Simulation summary

the gas-phase dissociative electron attachment e⁻ + SeI4 → SeI3 + I⁻ was studied in PBE0-D3(BJ)//ωB97X-D3(BJ) (remark: not checked against measurements), where its reaction threshold energy from thermochemistry at 0 K equals -2.30 eV. Within rev-vdW-DF2, the N-transfer step from adsorbed NHN to the Rh(111) surface, NHN* → NH* + N* (remark: not checked against measurements) is found to have a reaction energy relative to isolated adsorbed species, without coadsorbate interactions of -1.49 eV. Pca2₁ HfO2 with 6.25% Nb on cation sites and 3.12% N on anion sites (stress-free, one quasi-random Hf30Nb2O62N2 cell, single domain, axis 1 the long one and 3 along the polarization as counted from fluorite) was studied in r2SCAN+rVV10, where its electronic (clamped-ion) part of the piezoelectric coefficient e33 equals 0.63 C m⁻², its e33^int equals -2.02 C m⁻² and its elastic stiffness coefficient C33, clamped-ion contribution equals 459 GPa. Within B2GP-PLYP-D3(BJ)//ωB97X-D3(BJ), gaseous CF3CHO (name: trifluoroacetaldehyde) is found to have an ionisation energy (vertical) of 11.69 eV, an adiabatic ionization potential of 11.12 eV and an adiabatic electron affinity EA_ad of 0.46 eV. Within HSE06 on r2SCAN+rVV10 geometries, polar orthorhombic (Pca21) HfO2 with Ce on 12.5% of the cation sites ((111) film at +2% biaxial strain, one quasi-random Hf28Ce4O64 cell) (remark: not checked against measurements) is found to have a computed electronic band gap (counting any defect levels) of 3.75 eV. Within transition-state theory on ωB97M-V//r2SCAN+rVV10, the reaction OH* + PhSH → SPh* + H2O (PhSH = benzenethiol) on amorphous Al2O3 with 7.2 OH per nm² (1.11 nm² cell, gas at 10 Pa) (remark: r2SCAN+rVV10 missed its lab check on sticking probabilities; a lower path may exist; one patch of a glass that a learned potential made; the slab has a lower form) is found to have an Arrhenius activation energy for reaction from the adsorbed state (250 °C) of 0.86 eV, a log10 of the forward rate constant from the adsorbed state (s⁻¹) at 250 °C of 2.9, a log10 of the back-reaction rate constant in s⁻¹ at 250 °C of 10.5 and a base-10 logarithm of the reactive sticking coefficient, 250 °C of -4.9. Within r2SCAN+rVV10, a C atom (in CO; bonded to O, and to 3 Cu of the surface) of reacted Fe(CO)5 (split into C4FeO4 (on Cu) and CO (on Cu)) on clean Cu(111) surface (coverage 1.14 per nm²) (remark: other products may be lower) is found to have a C–O bond length of 1.16 Å, a distance from C to the nearest surface Cu atom of 2.01 Å, a max. C-Cu bond length (adsorbate-substrate) of 2.06 Å and a height along the surface normal, measured from the adsorbate-free slab's topmost heavy atom of 1.5 Å. Within ωB97M-V/SMD//B3LYP-D4, the cleavage by aqueous HCl of the Hf–N bond in a Hf(OH)3-NHHf(OH)3 cluster modeling the oxidized surface of hafnium nitride (3 further explicit waters, etchant at 1 mol/L, its parts already together, a path on which the metal first binds the new group) (remark: this method missed its lab check; includes the metal's uptake of water; the metal may hold too few waters; forms with a further bridge, which can be much lower, were left out) is found to have an electronic energy of the reactant complex relative to the isolated reactants of -271.8 kJ/mol, a relative electronic energy of TS1 (Hf–Cl bond forming, separated reactants = 0) of -244.4 kJ/mol, a ΔEel of the intermediate vs. separated reactants (scissile bond intact, new non-aqua ligand on the metal) of -285.5 kJ/mol, an electronic energy of TS2 (Hf-N bond cleavage) relative to the separated reactants of -227.6 kJ/mol and an electronic energy ΔE of the product complex referenced to the free reactants of -317.2 kJ/mol. Within r2SCAN+rVV10, a free-standing (101) film of 5 cation layers cut from tetragonal (P42/nmc) ZrO2 (indexed on a 3.6 × 3.6 × 5.2 Å cell, with 1 × (O replaced by 2 F) on each face per 45 Å² cell) (remark: not checked against measurements) is found to have an average cation Bader charge in cation layer 1 from the surface (averaged over both surfaces) of 2.69 e, an average cation Bader charge in cation layer 2 from the surface (averaged over both surfaces) of 2.69 e and an average cation Bader charge in cation layer 3 from the surface (averaged over both surfaces) of 2.69 e. Within HSE06 ΔSCF, an O atom (bonded to 2 Si at 1.63 to 1.65 Å with an angle of 121°; 5.3 Å from the defect's centre; 1.9 Å into the Si from the interface) at interstitial H (charge -1; 0.7 Å into the Si from the interface) in a stack of Si(001) with an overlayer of Si4O5N2 (remark: atoms' shifts narrowly missed their lab check; one small model of the interface) is found to have an O 1s core-level shift relative to the same atom in the defect-free structure of -0.24 eV. a 2-atom W cluster on bare α-MoO3(010) (lowest form found, unreacted with the surface) was studied in r2SCAN+rVV10 (remark: this method missed its lab check; an atom lies within the surface; a much lower form may have been missed; rests on an intact structure that is metastable against reacting with the surface), where its cluster binding energy per atom vs. separated adatoms on the surface (positive = bound) equals -0.29 eV and its binding energy of one atom to the rest of the adsorbed cluster, relative to an isolated adatom (positive if bound) equals -0.57 eV. A Ru atom (in HRu; bonded to H, and to 3 O of the surface) of the adsorbed product of the step O-Ru(C5H5)* + H2 → O-RuH* + CpH (earlier: RuCp2 binds at O-H and loses Cp as CpH) on α-cristobalite SiO2(101) with 4.9 single silanols per nm² (coverage 0.61 per nm²) was studied in HSE06 ΔSCF on r2SCAN+rVV10 geometries (remark: not checked against measurements; the product may have lower forms; about the mean of a spin-split line; less sure for a transition metal in a compound), where its core-level Ru 3d5/2 binding-energy shift (relative to Ru bonded to 10 C in gaseous RuCp2) equals 0.83 eV. The reaction O-GaEt2* + H2O → O-GaEt(OH)* + C2H6 (co-reactant's ligand exchange; following O-H* + GaEt3 → O-GaEt2* + C2H6; the grafted Ga is bonded to one O and one OH of the surface) on hydroxylated ZnO (wurtzite) (0001), 5.6 bridging OH/nm^2 (1.08 nm² cell) was studied in r2SCAN+rVV10 (remark: the polar slab has an unscreened field), where its d_Ga-O (new bond, final state) equals 1.90 Å and its d_H-O (new bond, final state) equals 0.97 Å. Within transition-state theory on r2SCAN+rVV10 (no better than guessing on published processes), the initial uptake of tricarbonyl(trimethylenemethane)ruthenium after the inhibitor iodoethane (100 Pa; a layer with a one-molecule gap in each cell wherever it stays) on bare Ru(0001) versus methylated amorphous SiO2 (a model of SiOCH), with 2.8 Si-CH3 and 1.4 OH per nm² (precursor at 10 Pa) (remark: this method missed its lab check on sticking probabilities; first steps on ideal surfaces, not a film's selectivity; one patch of a glass that a learned potential made; the limits are for a further step that takes 1 s or no time; the slab may have a lower form; this approach missed its lab check on selectivity; uptake on Ru(0001) may be too high; uptake on SiOCH may be too low) is found to have a lower bound on the orders of magnitude by which uptake is faster on Ru(0001) than on SiOCH at 250 °C of 9.7, a lower bound on the orders of magnitude by which uptake is faster on Ru(0001) than on SiOCH at 350 °C of 8.9, a maximum log10 ratio of uptake rates, Ru(0001) over SiOCH, at 250 °C (upper bound) of 11.1 and a maximum log10 ratio of uptake rates, Ru(0001) over SiOCH, at 350 °C (upper bound) of 12.2. Within ωB97M-V//PBE0-D3(BJ), the gas-phase reaction SiH3(NiPr2) + NH3 → SiH2(NH2)(NiPr2) + H2 (remark: not checked against measurements; the barrier from the reactants' complex may be much higher) is found to have an enthalpy of activation, ΔH‡, at T = 298 K for a single step, with separated reactants as the zero of enthalpy of 151.9 kJ/mol, a ΔG‡ (298 K, 1 bar), one step, relative to separated reactants of 201 kJ/mol, a ΔG‡ (500 K, 1 bar), one step, relative to separated reactants of 235 kJ/mol and a ΔG‡ (700 K, 1 bar), one step, relative to separated reactants of 268 kJ/mol. Within r2SCAN on r2SCAN+rVV10 geometries, a Hf atom (bonded to 4 N, and to 2 Ir of the surface) of intact adsorbed Hf(NMe2)4 on bare Ir(111) (coverage 0.98 per nm²) is found to have a Bader charge on Hf in the ground state of 2.28 e, a Q_Bader of Hf (final state, incl. core-hole charge) of 2.18 e and an extra electrons in the adsorbate's Bader volumes with the core hole relative to the ground state (overestimate of charge transfer) of 0.86.